Formula; Symmetry; Case; Functional; Remark; Highest phonon wavenumber at q = 0 (without LO–TO splitting) [1/cm]
K3Cl2I; P-6m2, no. 187; at 6 GPa; DFT-LDA; without LO-TO splitting; 253
Hf2SiN4; Imma, no. 74; -; MACE-MPA-0 (machine-learned potential); without LO-TO splitting; 765
TiMoAlC; P-3m1, no. 164; -; DFT (PBEsol); without LO-TO splitting; 665
AlBr3 (aluminium bromide); -; sheet, on the lattice of IrBr3; DFT (PBEsol); without LO-TO splitting; 406